DFT results

r²SCAN + SOC run on C27H24FeN2 (space group P1) finished: valence spin splitting = 0.00 meV, conduction spin splitting = 0.00 meV
DFT-HSE06 run on RbMnMo2O8 (space group C2/m) finished: calculated least direct gap = 3.36 eV
DFT-r2SCAN run on Mg2PdAu4Zn (space group P4/mmm) finished: nearest neighbours (Au–Zn) = 2.76 Å, nearest neighbours (Mg–Au) = 2.76 Å, nearest neighbours (Pd–Au) = 2.85 Å
r²SCAN+rVV10 run on RbNa2TlI4 (space group P2/m) finished: mean Bader charge (Rb) = 0.81 e, mean Bader charge (Na) = 0.87 e, mean Bader charge (Tl) = 0.59 e, mean Bader charge (I) = -0.79 e